DFT-HSE06 run on W4GeC2As (space group #187) finished: density of electronic states g(E) within roughly 0.2 eV on either side of the Fermi level = 0.397 states/eV per atom
DFT-HSE06 run on Ca4FeNi2C5 (space group #12), +1.5% biaxial strain in the (001) plane (remark: not the ground state) finished: density of electronic states g(E) within roughly 0.4 eV on either side of the Fermi level = 0.148 states/eV per atom, electron spin polarization in an energy window around EF = -8.15 %, maximum site-projected spin moment = 2.790 μ_B